Calculated properties

r2SCAN shifted to the HSE06 gap predicts that Rb₂Np₂O₇ (Imma, no. 74) has a na(589 nm) of 2.03, a refractive index for 589 nm light polarised parallel to the b-axis of 2.07 and a refractive index nc at 589 nm of 2.04. r2SCAN+U+rVV10 shifted to the HSE06 gap gives V₂Br₅Cl (P1, no. 1) a n (λ = 589 nm, E at 31° to b) of 2.06, a refractive index (589 nm, 11° from c) of 2.13 and a refractive index at 589 nm for light polarized at 26° to a of 2.32. r2SCAN shifted to the HSE06 gap predicts that CsLiBeH4 (P21/m) has a refractive index at 589 nm for light polarized at 25° to a of 1.66, a refractive index for 589 nm light polarised parallel to the b-axis of 1.67 and a refractive index (589 nm, 27° from c) of 1.68. r2SCAN shifted to the HSE06 gap gives KBiZn4O7 (P63mc) a no(589 nm) of 2.27 and a refractive index nc at 589 nm of 2.43.